r2SCAN on PBEsol geometries run on W in Im3̄m, Sb randomly substituted for W, 12.0 defects per 100 lattice sites finished: approximate W share of the projected DOS at the Fermi level = 96 %, approximate Sb share of the projected DOS at the Fermi level = 4 %
r2SCAN on PBEsol geometries run on ZrN in Fm-3m, randomly placed W atoms on Zr sites, 2.9 per 100 lattice sites, or 6% of the Zr sites finished: approximate Zr share of the projected DOS at the Fermi level = 72 %, approximate N share of the projected DOS at the Fermi level = 17 %, approximate W share of the projected DOS at the Fermi level = 11 %
r2SCAN on PBEsol geometries run on Cu in Fm-3m, randomly placed Ag atoms on Cu sites, 25.0 per 100 lattice sites finished: approximate Cu share of the projected DOS at the Fermi level = 78 %, approximate Ag share of the projected DOS at the Fermi level = 22 %
r2SCAN on PBEsol geometries run on Al in Fm3̄m, Zn randomly substituted for Al, 25.0 defects per 100 lattice sites finished: approximate Al share of the projected DOS at the Fermi level = 61 %, approximate Zn share of the projected DOS at the Fermi level = 39 %